Calculated properties

Crystal & Space group & System & Method & Remark & Result \\
\hline
Ba2Bi2O5 & P21/c & at 3 GPa & r²SCAN & - & conduction-band effective mass 0.55 m0 \\
cubic BaSrLaFeO$_6$ & F$\bar{4}$3m & - & LDA & not the ground state; doubtful: it includes the strain energy of another functional's geometry & formation energy per atom -2.73 eV/atom \\
BiMoN3 & Ama2 & +2% uniaxial strain along [100], other dimensions held & HSE06 & - & computed E$_g$ 1.44 eV \\
tetragonal Hf-Mo-Nb compound HfMoNb & P4/nmm & - & PET-OMAD-S (machine-learned potential) & - & elastic modulus C$_{44}$ 31.76 GPa; ν$_{VRH}$ 0.368; polycrystalline P-wave velocity 4.075 km s⁻¹; shear sound speed (polycrystalline) 1.861 km s⁻¹; θ$_D$ from the mean sound velocity 238.6 K \\